{"formula": "Pb2NbTiO6", "sg": "P4mm", "xc": "LAK", "density of states within about 0.2 eV of the Fermi level [states/eV per atom]": 0.326}
{"formula": "Zn3TlPAs2", "sg": "P-6m2", "case": "(0001)-plane biaxial strain: -1%", "xc": "GGA-PBEsol", "volume [Å³ per atom]": 20.8}
{"formula": "K2CuBiF6", "sg": "P4/mmm", "xc": "PET-MAD-S 1.6 (machine-learned potential)", "elastic constant C11 [GPa]": 130.3, "elastic constant C12 [GPa]": 29.61, "elastic constant C13 [GPa]": 23.96, "elastic constant C33 [GPa]": 38.11, "elastic constant C44 [GPa]": -6.55}
{"formula": "WMoTe4", "sg": "P-6m2", "case": "(0001)-plane biaxial strain: -2.4%", "xc": "HSE06@PBE", "theoretical smallest direct gap [eV]": 1.552}
{"formula": "MnNiH4", "sg": "Cmmm", "xc": "GGA-PBE", "formation energy [eV per atom]": 0.08}
{"formula": "Mo3CB2", "sg": "Amm2", "xc": "GGA-PBEsol", "formation energy [eV per atom]": -0.09}
{"formula": "NiHgF3", "sg": "Pm-3m", "case": "ferromagnetic configuration", "xc": "BLYP+U", "theoretical band gap [eV]": 0.00}
{"formula": "Ge2BiSbSe5", "sg": "Cm", "xc": "GGA-PBEsol", "mean distance from the Se site to its first shell of neighbours [Å]": 2.849}
{"formula": "LaPt2GeSn", "sg": "Pmm2", "xc": "GGA-PBEsol", "volume [Å³ per atom]": 20.7}
{"formula": "In2GaAlSe6", "sg": "R3", "case": "under uniaxial strain of -1.5% in the [11-20] direction, other dimensions fixed", "xc": "GGA-PBE", "energy relative to the unstrained cell [meV/atom]": 1.800, "uniaxial stress, positive in tension [GPa]": -1.556}
{"formula": "Ba2BiIrO6", "sg": "Fm-3m", "xc": "GGA-PBEsol", "formation energy [eV per atom]": -1.78}
{"formula": "PbHgTe2", "sg": "R-3m", "xc": "PET-OMAD-S (machine-learned potential)", "elastic constant C44 [GPa]": 11.55, "Poisson's ratio (Hill average)": 0.382, "longitudinal speed of sound in a polycrystal [km/s]": 2.575, "transverse speed of sound in a polycrystal [km/s]": 1.125, "elastic Debye temperature [K]": 121.7}